First-principles data

According to r²SCAN, the (100) SrCaTi2O6 surface in I-42m (10.8 Å film) has a surface energy of 1.13 J/m2.
According to HSE06, the (110) TaCo surface in Cmcm (4.2 Å film) (remark: doubtful: it includes the strain energy of another functional's geometry) has a surface energy of 2.61 J/m2.
According to r²SCAN, the (11-20) RuPt surface in R-3m (8.1 Å film) has a surface energy of 2.47 J/m2.
According to vdW-DF3-opt1, the (010) ScZrCoSi2 surface in C2/m (7.7 Å film) (remark: doubtful: it includes the strain energy of another functional's geometry) has a surface energy of 2.47 J/m2.
According to GGA-PBEsol, the (10-10) Y3CuAl3Ge2 surface in P-62m (12.0 Å film) has a surface energy of 1.27 J/m2.
At the r²SCAN level, the (10-10) surface of Mg4Pt2PdAu in R-3m (6.5 Å film) shows a surface energy of 1.34 J/m2.
At the rev-vdW-DF2 level, the (010) Bi3SeS3 surface in P21/m (7.7 Å film) (remark: doubtful: it includes the strain energy of another functional's geometry) shows a surface energy of 0.36 J/m2.
According to rev-vdW-DF2, the (110) Rh5Zn4Si surface in P4/mmm (4.2 Å film) (remark: doubtful: it includes the strain energy of another functional's geometry) has a surface energy of 1.90 J/m2.
At the r²SCAN+rVV10 level, the (110) TaV2Mn3 surface in P4/mmm (8.2 Å film) (remark: doubtful: it includes the strain energy of another functional's geometry) shows a surface energy of 2.66 J/m2.
At the PET-OMat-S (machine-learned potential) level, the (11-20) surface of CoNi in P-6m2 (3.7 Å film) shows a surface energy of 2.49 J/m2.
According to r²SCAN, the (101) scheelite-type LiBiF4 surface (4.8 Å film) has a surface energy of 0.52 J/m2.
According to HSE06, the (100) surface of Zr2Rh2In in P4/mbm (11.2 Å film) (remark: doubtful: it includes the strain energy of another functional's geometry) has a surface energy of 1.74 J/m2.
According to r²SCAN, the (100) AuSn4Sb2 surface in C2/m (11.9 Å film) has a surface energy of 0.37 J/m2.
At the vdW-DF2 level, the (001) surface of LuInO3 in Pnma (10.8 Å film) (remark: doubtful: it includes the strain energy of another functional's geometry) shows a surface energy of 1.29 J/m2.
According to r²SCAN+SOC, the (11-20) surface of Hf2WTiC4 in R3m (4.7 Å film) (remark: doubtful: it includes the strain energy of another functional's geometry) has a surface energy of 3.58 J/m2.
According to optB88-vdW, the (010) B3NPAs surface in Cm (8.9 Å film) (remark: doubtful: it includes the strain energy of another functional's geometry) has a surface energy of -0.06 J/m2.
At the HSE06 level, the (101) surface of SrNi4Sn2 in I4/mcm (13.7 Å film) (remark: doubtful: it includes the strain energy of another functional's geometry) shows a surface energy of 1.20 J/m2.
According to HSE06, the (10-10) GdPt2In surface in P63/mmc (3.9 Å film) (remark: doubtful: it includes the strain energy of another functional's geometry) has a surface energy of 1.66 J/m2.
At the HSE06 level, the (11-20) YZr2N3 surface in P-3m1 (9.8 Å film) (remark: doubtful: it includes the strain energy of another functional's geometry) shows a surface energy of 2.62 J/m2.
According to PET-OMAD-S (machine-learned potential), the (11-20) CaLa2Ir surface in R-3m (8.3 Å film) has a surface energy of 0.75 J/m2.
At the vdW-DF3-opt2 level, the (11-20) HgAs2 surface in P-3m1 (7.4 Å film) (remark: doubtful: it includes the strain energy of another functional's geometry) shows a surface energy of 0.36 J/m2.
At the r²SCAN level, the (110) ScTaRuFe surface in F-43m (6.6 Å film) (remark: doubtful) shows a surface energy of 2.26 J/m2.
At the GGA-PBEsol level, the (001) PtCu8 surface in I4/mmm (7.3 Å film) shows a surface energy of 1.86 J/m2.
According to HSE06, the (10-10) Y3Pd2Sn3 surface in P-62m (13.1 Å film) (remark: doubtful: it includes the strain energy of another functional's geometry) has a surface energy of 1.32 J/m2.
According to HSE06, the (100) Ba2CaS3 surface in Immm (4.3 Å film) has a surface energy of 0.51 J/m2.
According to SevenNet-0 (machine-learned potential), the (10-10) surface of YbNiAl in P-62m (11.4 Å film) has a surface energy of 0.89 J/m2.
According to WC, the (11-20) LiCaSn surface in P-6m2 (9.7 Å film) (remark: doubtful: it includes the strain energy of another functional's geometry) has a surface energy of 0.87 J/m2.
According to GGA-PBEsol, the (110) Sc2IrCo surface in Fm-3m (11.1 Å film) has a surface energy of 2.04 J/m2.
According to GGA-PBEsol, the (110) IrRh4Al5 surface in P4/mmm (8.4 Å film) has a surface energy of 2.12 J/m2.
At the r²SCAN level, the (110) YHfIr2 surface in P4/mmm (4.5 Å film) shows a surface energy of 1.57 J/m2.
At the r²SCAN level, the (11-20) LuCuO2 surface in R-3m (6.8 Å film) shows a surface energy of 1.16 J/m2.
According to PET-MAD-S 1.6 (machine-learned potential), the (001) alpha-Mg2C3 surface (3.7 Å film) has a surface energy of 1.01 J/m2.